First-principles data

crystal	space group	case	method	remark	result
(010)-oriented LaRhGe surface	C2/m, #12	8.8 Å film	TM	-	work function φ 3.6 eV
Sr$_6$RhGa$_2$	P$\bar{6}$2m, #189	-	DFT (PBEsol)	-	lowest zone-center optical phonon frequency (negative if imaginary) 47.25 1/cm
potassium tin tribromide (KSnBr$_3$)	Cmcm, #63	(100) slab, 6.4 Å film	hybrid DFT (HSE06)	-	IP 4.6 eV
RhPd$_3$Ge$_4$	Pm, #6	neutral antisite Rh on the Ge sublattice (RhGe) (site 1 of 4), 32-atom cell, from the pure elements	DFT (PBEsol)	-	defect formation energy 2.5 eV
Sc$_2$NO	C2/c, #15	-	MACE-MPA-0 (machine-learned potential)	-	average volume per atom 11 Å3/atom
dilithium oxide (Li$_2$O)	P4$_2$/mnm, #136	P dopant on an O site (PO), 1 in 8	DFT (r2SCAN)	-	energy of substitution 6.2 eV
gadolinium digermanate (Gd$_2$Ge$_2$O$_7$)	C2/m, #12	(110) slab, 11.1 Å film	hybrid DFT (HSE06)	-	CBM depth below vacuum 2.2 eV
(110)-oriented LiScIrSb surface	F$\bar{4}$3m, #216	6.8 Å film	hybrid DFT (HSE06)	doubtful: it includes the strain energy of another functional's geometry	surface energy γ 1.2 J m⁻²